First-principles data

L12 Fe3Pt [Pm-3m], (111) facet, 6.4 Å thin film by GGA-PBEsol (remark: doubtful) → degree of spin polarisation around EF -63.30 %
RbFe2As2 [I4/mmm], (101) facet, 10.7 Å thin film by DFT-LDA (remark: doubtful) → degree of spin polarisation around EF -46.04 %
Fe2O3 [R-3c], (10-11) surface, 5.8 Å film by r²SCAN → degree of spin polarisation around EF 18.86 %, largest on-site spin moment 2.939 μ_B
NdB6 [Pm-3m], (110) surface, 5.8 Å film by GGA-PBEsol → degree of spin polarisation around EF 70.17 %, largest on-site spin moment 3.311 μ_B
Ni3Fe, (111) slab, approximately 8 Å thick, with Pt on the outermost Ni sites by optB88-vdW (remark: doubtful) → degree of spin polarisation around EF -48.68 %
CoAuCuIn [F-43m] by r²SCAN (remark: doubtful) → degree of spin polarisation around EF -40.58 %, largest on-site spin moment 1.645 μ_B
TiAu2, (001) film, about 13 Å thick by GGA-PBEsol (remark: doubtful: the cells may be in different spin or electronic states, so their differences needn't come from the stated change) → degree of spin polarisation around EF -6.19 %
Fe4Co [C2/m], (100) facet, 17.1 Å thin film by GGA-PBEsol → degree of spin polarisation around EF -5.42 %, largest on-site spin moment 2.778 μ_B
Fe, (001) film, about 8 Å thick, with Co for the outermost Fe by GGA-PBE → degree of spin polarisation around EF -59.37 %, largest on-site spin moment 2.480 μ_B
MnBi [P63/mmc], (10-10) facet, 7.3 Å thin film by GGA-PBEsol (remark: doubtful) → degree of spin polarisation around EF -10.76 %
CoTi [Pm-3m] by GGA-PBEsol (remark: doubtful) → degree of spin polarisation around EF 5.23 %, largest on-site spin moment 0.589 μ_B
In, (001) film, about 12 Å thick, with Ti for the outermost In by GGA-PBEsol → degree of spin polarisation around EF 33.03 %, largest on-site spin moment 0.696 μ_B
Heusler TiCo2Sn [Fm-3m], Ni-for-Co substitution (Ni_Co), 25% Ni doping by GGA-PBE (remark: doubtful: the average over energy may be far from the value at the Fermi level itself, and can even change the other way) → degree of spin polarisation around EF -12.00 %
CoCu [P-6m2], (11-20) surface, 3.7 Å film by GGA-PBEsol (remark: doubtful) → degree of spin polarisation around EF -62.98 %
MnS2 [Pa-3] by DFT-LDA → degree of spin polarisation around EF -95.95 %, largest on-site spin moment 1.247 μ_B; vs experiment: MnS2 (pyrite, Pa-3): ordered moment = 5 μB (for Mn)
HfZrVN3 [P3m1], Ti-for-Zr substitution (Ti_Zr), substitution level 1/4 by GGA-PBEsol → degree of spin polarisation around EF 1.78 %, total spin moment per cell 0.382 μ_B, largest on-site spin moment 0.639 μ_B